DFT results

Formula	Case	Theory	Remark	Stable charge state q at EF = EV (amorphous Si3N4) [e]	Equilibrium charge state at EF = EC in a-Si3N4 [e]
N vacancy near the interface of SiO2 on Si3N4	5.0 Å into the amorphous Si3N4 from interface 2, at a site bonded to 3 Si	r2SCAN	one site in one model; shallow levels aren't counted	1	-1